Calculated properties

optB88-vdW//rev-vdW-DF2 predicts that C₂H₄_ad → 2 CH₂_ad on Al/Rh-terminated RhAl(110) (remark: not checked against measurements) has a surface reaction energy ΔE, each adsorbate in its own cell of 1.39 eV. PBE0-D3(BJ)//ωB97X-D3(BJ) predicts that the reaction Ag(CO)(g) + e⁻ → Ag(g) + CO⁺(g) + 2e⁻ (remark: not checked against measurements) has a 0 K thermochemical limit for the reaction of 14.08 eV. r2SCAN on r2SCAN+rVV10 geometries gives reacted SiMeCl3 (split into CH3Si (on Al and Ru) and 3 × Cl (on Al and Ru)) on bare, unpassivated (110) RuAl (adsorbate coverage of 1.00 per nm²) (remark: other products may be lower) a post-adsorption work function φ of 4.35 eV. RPBE predicts that a substitutional Zn dopant in hcp Co in P6₃/mmc (remark: this method missed its lab check) has a ΔEf at a hydrostatic volume change ΔV/V0 = -1.5% of 42 meV, a ΔEf at a hydrostatic volume change ΔV/V0 = +1.5% of -42 meV, a formation energy relative to the unstrained crystal at -2% biaxial strain in the (001) plane of 67 meV, a formation energy relative to the unstrained crystal at +2% biaxial strain in the (001) plane of -85 meV, a formation energy change ΔE_form (uniaxial stress ∥ [100], -1% strain) of 9 meV and a formation energy change ΔE_form (uniaxial stress ∥ [100], +1% strain) of -12 meV. optB88-vdW//rev-vdW-DF2 gives SiH₃Cl on CsCl-structured RuSi(110), mixed Ru/Si termination (remark: the same calculation in rev-vdW-DF2 missed its lab check; some starts fell apart, so it may be short-lived) an adsorbate binding energy (negative = attractive) of -1.50 eV and a formation energy relative to SiH₄(g), HCl(g) and H₂(g) of -2.28 eV. r2SCAN+rVV10 gives Cl/Pd(110) with 18.7 Cl atoms nm⁻² adsorbed on the originally clean surface (simulation cell with a 0.86 nm² cross-section parallel to the surface) (remark: a rebuilt layer, which a real surface needn't reach; from a provisional projection; its electronic state is in doubt; r2SCAN+rVV10's magnetism here may be an artefact) a mean chlorine–palladium ICOHP for added chlorine that is 3-fold coordinated by palladium and sits over 0.6 Å below at least one of those atoms of -1.86 eV and an average Cl-Pd bond order (ICOBI) for added Cl bonded to 3 Pd (at least one of them more than 0.6 Å above the Cl) of 0.27. LAK on r2SCAN geometries predicts that an H atom (neighbours Ga at 1.63 Å (which has 4 O), Ga at 2.00 Å (5 O); nearest O at 2.41 and 2.53 Å) at an O vacancy holding one H (charge 0; as H on metal; the missing O was bonded to 2 In and 2 Ga; nearest metals In at 1.7 Å, Zn at 1.8 Å, Ga at 2.2 Å, Ga at 3.2 Å and Ga at 3.6 Å) in amorphous In-Ga-Zn oxide (In:Ga:Zn = 2:3:1) (remark: a learned potential made the glass; it may ionize in a larger cell; this form is never the stable one in HSE06) has a local s spin magnetization inside the PAW sphere of 0.007 electrons. r2SCAN with half a core hole gives an O atom (neighbours Ga at 1.91 Å (which has 4 O), Ga at 1.92 Å (4 O), Ga at 1.97 Å (5 O), Zn at 2.06 Å (6 O)) in amorphous InGaZnO₄ (a-InGaZnO₄) (defect-free, melt-quenched sample 2, broadened by 1 eV, energy scale aligned to the experimental peak of ZnO) (remark: not checked against measurements; a learned potential made the glass) an O K-edge σ_abs at peak 1 of 2 of 1.12 Mb and a cross section at the 2nd of 2 maxima in the O K-edge NEXAFS of 1.08 Mb. RPBE on r2SCAN geometries gives the O knock-on in N₂OSi₂ (sinoite lattice with c < b < a, 2-fold Si-coordinated site, cell size 200 atoms, temperature 0 K, knock-on direction ca. 3° off [01̄0], 100° off the vector to a bonded neighbour, one simulation with 13.1 eV transferred to the struck atom) (remark: not checked against measurements) a maximum potential energy along the trajectory relative to the perfect crystal of 10.52 eV. ωB97X-D3(BJ) predicts that gaseous OsO3F⁻ (singlet, anion of: fluorotrioxoosmium) has a zero-point vibrational energy of 0.301 eV, a min. harmonic vib. freq. of 198 cm⁻¹ and a maximum harmonic vibrational wavenumber of 1016 cm⁻¹. r2SCAN+rVV10//rev-vdW-DF2 predicts that MoOBr₄/t-MoSi₂(112) (Si-terminated) (remark: the same calculation in rev-vdW-DF2 missed its lab check; the surface itself rearranges; some starts fell apart, so it may be short-lived) has an adsorbate binding energy (negative = attractive) of -3.99 eV and an E_f (vs. Mo(s), HBr(g), H₂O(g), H₂(g)) of -4.95 eV. DFT-PBEsol gives the band of the rock of CH3 bonded to N (the highest in wavenumber of 3 such; one mode per cell) at the reacting site after the step SiMe3(NMe2) → SiMe3* + NMe2* on bare monoclinic HfO2(-111) (1.3 nm² cell) (remark: not checked against measurements; the product may have lower forms; rough, from few k-points) an absolute IR intensity A per cell (E ∥ surface, both directions summed) of 3.6 km/mol. HSE06 on r2SCAN+rVV10 geometries predicts that antipolar orthorhombic (Pbca) Hf0.5Zr0.5O2 with Fe on 6.25% of the cation sites and compensating vacancies on 1.56% of the O sites (stress-free, one quasi-random Hf15Zr15Fe2O63 cell) (remark: not checked against measurements) has an E − E_Pca2_1 of -2.7 meV per formula unit. CCSD(T)//ωB97X-D3(BJ) gives the gas-phase dissociative ionization e⁻ + Hf(NMe2)(OH) → Hf(OH) + NMe2⁺ + 2 e⁻ (remark: not checked against measurements; a ground state's spin is unsure; the ion is taken intact, though it has a lower isomer) a 0 K thermochemical limit for the reaction of 12.92 eV. PBE0-D3(BJ) on r2SCAN+rVV10 geometries predicts that one Ar atom in amorphous sp²-bonded BN (at one cell's bottleneck, in a ring of 9 B and 9 N atoms, centred 2.13 Å from the nearest atom of the undisturbed glass, closest contact Ar to N 2.53 Å) (remark: not checked against measurements; the glass is a bond-switching model; bonds of the glass change) has an activation energy for permeation, from the gas phase to the top of the easiest path through the glass of 1.49 eV. a collision-limit estimate on ωB97M(2)//PBE0-D3(BJ) gives the gas-phase reaction TiCp(OMe)3 → Ti(OMe)3 + Cp (remark: not checked against measurements) a log10 of the upper limit to the high-pressure-limit rate constant (s⁻¹) at 200 °C of -11.7, a log10 of the upper limit to the high-pressure-limit rate constant (s⁻¹) at 300 °C of -5.8 and a log10 of the upper limit to the high-pressure-limit rate constant (s⁻¹) at 400 °C of -1.7. r2SCAN+rVV10 predicts that the band of the N-H stretch of weakly hydrogen-bonded NH bonded to two Si (2 modes per cell) at the reacting site before the step N-H* + MoCl5 → N-MoCl4* + HCl on β-Si₃N₄(0001) covered with NH₂ (6.0 nm⁻²) and NH (6.0 nm⁻²) (cell covering 1.5 square nanometres) (remark: such values missed their lab check in r2SCAN+rVV10; rough for a hydrogen-bonded group) has a Morse estimate of the anharmonic vibrational wave number of 3222 cm⁻¹. r2SCAN+rVV10 gives the band of the Ge-H stretch of GeH bonded to Ge and two Si (one mode per cell) at the reacting site after the step SiH4(g) → SiH3* + H* (at two bonded surface atoms (bare Ge and bare Ge)) on otherwise H-passivated (110) surface of Si (cell covering 1.3 square nanometres) (remark: the product may have lower forms) a harmonic vibrational frequency of 2060 cm⁻¹, a Morse estimate of the anharmonic vibrational wave number of 1979 cm⁻¹ and a harmonic frequency of the deuterated isotopologue (D replacing H) of 1466 cm⁻¹. DFT-HSE06 gives a Ga dangling bond (backed by three As) with added H near the interface of HfO2 on GaAs(110) (distance into GaAs from interface 1: 0.9 Å (upper (110) face of GaAs, HfO₂ overlayer)) (remark: one site in one model; shallow levels aren't counted; a lower structure may be missing) a stable charge state across the GaAs band gap of 0.00 e. a mean-field microkinetic model on r2SCAN+rVV10//rev-vdW-DF2 (worse than guessing on published processes) gives thermal ALD of TiAl on Al-terminated γ-TiAl(110) from TiCl4, then Al(CH3)3 (doses: 10 Pa for 2 s then 100 Pa for 10 s, with 5 s purges) (remark: this model missed its lab check; saturation is unsure, as dense layers rebuild the surface; the slab's lower magnetic state isn't used; no growth of TiAl, with solid TiC favoured; that may be false, as this functional puts deposition too far uphill; not yet steady) a net growth per cycle of aluminum at a deposition temperature of 100 °C of -0.020 atoms/nm² and a net growth per cycle of titanium at a deposition temperature of 100 °C of 0.014 atoms/nm². HSE06-D3(BJ)//r2SCAN+rVV10 predicts that the reaction [C5H7O2]* + Hf(NMe2)4 → NMe2* + [C5H7O2]Hf(NMe2)3* (Hf(NMe2)4 = tetrakis(dimethylamido)hafnium) at a full inhibitor layer of acetylacetone (enol) (bound by Hacac + OH* → C5H7O2* + H2O; 2.0 per nm²), less one molecule per cell, on amorphous TiO₂ with 4.1×10¹⁴ OH/cm² (cell footprint 1.46 nm²) (remark: not checked against measurements; from a constrained structure, not a true saddle; one patch of a glass that a learned potential made) has a ΔE‡ relative to the separated reactants of -0.39 eV and an activation energy Ea referenced to the adsorbed state of 1.48 eV. HISS predicts that interstitial H near the interface of amorphous Al2O3 on amorphous InGaZn4O7 (1.1 Å into the amorphous Al2O3 from interface 1, bonded to 1 O at charge +1, bonded to 1 Ga + 1 Zn at charge -1, Fermi level at the VBM of amorphous InGaZn4O7, against H2 molecules) (remark: one site in one model; not checked against measurements) has a ΔHf (q = +1) of -3.70 eV. ωB97M-V//ωB97X-D3(BJ) gives gaseous ZrCl2(NMe2)⁻ (singlet, anion of: dichloro(dimethylamido)zirconium) a triplet energy relative to the singlet (without ZPE) of 0.25 eV. DFT-r2SCAN gives In on Ru's site in amorphous Ru50Ta50 (mean over sites) (remark: not checked against measurements; a learned potential made the glass; only 2 sites gave a value) an E_f of the substitutional defect relative to bulk In and bulk Ru of 0.94 eV. r2SCAN with spin–orbit coupling + Boltzmann transport with a constant mean free path predicts that CaMgPd in Pnma (r2SCAN-relaxed structure, b < a < c) (remark: the same calculation in r2SCAN missed its lab check) has a weak-field ordinary Hall coefficient at 295 K with the magnetic field along the a axis of -1.86 ×10⁻¹⁰ m³/C, an ordinary low-field Hall coefficient RH for B ∥ b at 295 K (negative for electrons) of 0.090 ×10⁻¹⁰ m³/C, a low-field ordinary RH (295 K, H ∥ c) of -0.859 ×10⁻¹⁰ m³/C and a directionally averaged low-field Hall coefficient R0 at T = 295 K of -0.878 ×10⁻¹⁰ m³/C. ωB97M-V/C-PCM//B3LYP-D4 gives the aqueous oxidation of the Si-H bond of Si(OSiH3)3-H (a cluster model of silicon's native oxide) by HO2⁻ (multistep oxidation in 1 M etchant with 3 extra explicit solvent waters) (remark: this method missed its lab check) a ΔG(separated reactants → reactant complex) at 25 °C of 30.6 kJ/mol, a ΔG of TS1 for Si-O bond formation at 25 °C with respect to the separate reactants of 33.6 kJ/mol, a G(adduct intermediate) − G(separated reactants) at 25 °C of -7.5 kJ/mol and a ΔG(separated reactants → product complex) at 25 °C of -460.2 kJ/mol. PBE0-D3(BJ)//ωB97X-D3(BJ) predicts that the gas-phase dissociative ionization e⁻ + Ti(vinyl)(OMe)3 → Ti(vinyl)(OMe)2⁺ (rearranged) + OCH3 + 2 e⁻ (remark: not checked against measurements) has a 0 K thermochemical limit for the reaction of 10.45 eV. scalar-relativistic ωB97M-V predicts that the isolated neutral S–Ca diatomic system (lowest potential curve found, separated-atom asymptote set to zero) (remark: not checked against measurements) has a V(r = 1.6 Å) of 5.715 eV, a V(r = 1.8 Å) of 0.157 eV and a V(r = 2 Å) of -2.460 eV. dielectric-dependent range-separated hybrid r2SCAN predicts that Se_S defect in a free-standing GaS monolayer has a most stable charge state for EF at midgap of 0.00 e and an only stable charge state q of 0.00 e. r2SCAN+rVV10 predicts that a single Ru adatom on W(110) with Ge in a quarter of its top layer (remark: not checked against measurements; the added element's arrangement is assumed) has a hopping diffusion barrier E_hop along the lowest-barrier direction of 0.835 eV and an Ea (exchange mechanism, adatom with surface atom) of 0.213 eV. DFT (LDA) gives ZrO₂:(In,Nb) in the polar Pca2₁ phase, on 12.5% and 12.5% of cation sites respectively (fully relaxed, single Zr₂₄In₄Nb₄O₆₄ SQS) (remark: not checked against measurements) a VRH bulk modulus of 204 GPa and a Hill-averaged shear modulus of 102 GPa. ωB97M-V//r2SCAN+rVV10 gives the reaction O-H* + Ru(dmpd)2 → O-Ru(dmpd)* + Hdmpd (Ru(dmpd)2 = bis(2,4-dimethylpentadienyl)ruthenium) at a full inhibitor layer of bis(dimethylamino)dimethylsilane (bound by SiMe2(NMe2)2 + H* → SiC4H12N* + C2H7N; 2.1 per nm²) on amorphous SiO2 with 4.1 OH per nm² (1.45 nm² cell) (remark: not checked against measurements; one patch of a glass that a learned potential made; the slab has a lower form) a ΔE_rxn (separated reactants → adsorbed products) of 0.38 eV.